First-principles data

Task: estimate the PBEsol+DMFT result for NbRuCo₄ in F-43m.
Answer: long-time d-shell moment in the paramagnet (maximum over sites) 0.523 μ_B and largest instantaneous d-shell magnetic moment 1.742 μ_B

Q: What does GGA-PBEsol give for the (001) face of TiNiP in Pnma (6.9-Å-thick slab)?
A: The surface energy per unit area is 2.49 J/m^2.

Task: estimate the optB86b-vdW result for potassium substituting for lanthanum in BaLaAl₂O₆ in Fm-3m (1 of 4 replaced) (remark: doubtful: it includes the strain energy of another functional's geometry).
Answer: ΔE_sub 7.79 eV

Task: estimate the r2SCAN+SOC result for a sheet of VTeSe₄ in C2/m (1-layer slab).
Answer: N(E) within ~0.2 eV of EF 0.189 states/eV per atom, maximum local spin moment 1.603 μ_B and magnitude of the largest atomic orbital magnetic moment 0.039 μ_B

Task: estimate the HSE result for In5GaN3PAs2 in Cm.
Answer: calculated band-gap energy 0.00 eV

Task: estimate the GGA-PBEsol result for the (010) face of ZrWMoN₂ in Cc (10.4-Å-thick slab).
Answer: work function 3.41 eV

Task: estimate the BEEF-vdW result for ZnCdAs8 in P-1.
Answer: N(E) within ~0.4 eV of EF 0.113 states/eV per atom

Task: estimate the GGA-PBEsol result for a neutral iridium vacancy in Hf₂Ir₂Co₂InGa in P-4m2 (simulation box of 32 atoms) (remark: doubtful: the result may have an error that comes from the set-up or the analysis).
Answer: average outward displacement of the defect's nearest neighbors -0.039 angstrom